Compound; Case; Method; Remark; Excess stress per surface in the direction of the 5.04 Å cell edge (positive values tensile) [N/m]; Surface excess stress per side of the slab, at right angles to the 5.04 Å cell axis (negative if compressive) [N/m]; per-face excess shear stress magnitude along the 5.04 Å cell vector [N/m]
freestanding Hf0.5Zr0.5O2 membrane with (001) faces and 8 cation layers, derived from the polar oIII polymorph (Pca2_1); [001] polar axis, layer-by-layer Hf/Zr ordering, H2O adsorption on both faces (2 per face per 26 Å²), faces assigned by as-cut polarity; r2SCAN+rVV10; "not checked against measurements; the film left that phase as it relaxed, and what it became depends on the search"; -8.97; -9.12; 0.00
isolated slab with 6 metal-atom layers built from bulk P42/nmc HfO2 in the (001) orientation; indexed with a = 3.6 Å, b = 3.6 Å, c = 5.2 Å, 1 × (O → 2 Cl) per 25 Å² surface cell on each side; r2SCAN+rVV10; "not checked against measurements; the film left that phase as it relaxed, and what it became depends on the search"; -6.73; -10.64; 0.26